DFT results

Q: What does PBEsol give for Cs6HgTl6Ge6 (R-3, no. 148)?
A: The formation energy is -0.11 eV per atom.

Task: estimate the r2SCAN+rVV10 result for In2SnBi2 (C2/m, no. 12).
Answer: formation energy 0.09 eV per atom

Task: estimate the r2SCAN result for Li2Zr7S9 (P-6m2, no. 187).
Answer: formation energy -1.81 eV per atom

Task: estimate the r2SCAN result for Be4SeO7 (F-43m, no. 216).
Answer: formation energy -2.10 eV per atom

Q: What does r2SCAN give for MgCoB4 (Cmmm)?
A: The formation energy is -0.23 eV per atom.

Q: What does r2SCAN give for MgMnNiAl (F-43m)?
A: The formation energy is -0.19 eV per atom.

Q: What does r2SCAN+U give for Ruddlesden–Popper Sr3V2O7?
A: The formation energy is -2.98 eV per atom.

Q: What does HSE06 give for LaSc2AlTe6 (Cmc21)?
A: The formation energy is -1.27 eV per atom.

Task: estimate the r2SCAN result for PaTa2B3O12 (P-1, no. 2).
Answer: formation energy -3.01 eV per atom

Task: estimate the r2SCAN+rVV10 result for Sr3Ag8TiNb3O13 (C2, no. 5).
Answer: formation energy -2.25 eV per atom

Task: estimate the r2SCAN+rVV10 result for Ag2MgSnS4 (I-4).
Answer: formation energy -0.65 eV per atom

Task: estimate the r2SCAN result for Re6Ir (P63/m) (no spin).
Answer: formation energy -0.12 eV per atom

Q: What does HSEsol give for Na2BiTi2TaO3F12 (Cc, no. 9)?
A: The formation energy is -3.17 eV per atom.

Task: estimate the r2SCAN result for Ca2OBr2 (Ibam, no. 72).
Answer: formation energy -2.65 eV per atom

Q: What does HSE06+D3 give for HfSi2N4 (R-3m, no. 166)?
A: The formation energy is -1.25 eV per atom.

Q: What does r2SCAN+rVV10 give for Cd(IO3)2 (cadmium iodate) (P2_1, no. 4)?
A: The formation energy is -0.64 eV per atom.

Q: What does r2SCAN give for rocksalt thulium monosulfide?
A: The formation energy is -2.21 eV per atom.

Experimentally, NbO2 (α, I41/a) has a formation enthalpy of -796.22 kJ/mol (298 K).
Task: estimate the r2SCAN+rVV10 result for NbO2 (I41/a).
Answer: formation energy -2.85 eV per atom

Q: What does r2SCAN+rVV10 give for Ta9RhSb2 (P-3c1, no. 165)?
A: The formation energy is -0.19 eV per atom.

Q: What does r2SCAN give for Ti3W2ReSi12 (P2, no. 3)?
A: The formation energy is -0.41 eV per atom.

Task: estimate the HSE06 result for Ta2Ru4ZnSn (R-3m, no. 166).
Answer: formation energy -0.66 eV per atom

Q: What does r2SCAN give for Ag2ZnIn2S5 (Cm)?
A: The formation energy is -0.64 eV per atom.

Q: What does optB86b-vdW give for Y2SnTe7 (I4/mmm, no. 139)?
A: The formation energy is -0.75 eV per atom.

Q: What does r2SCAN give for Zr6AuIn (F4132)?
A: The formation energy is -0.34 eV per atom.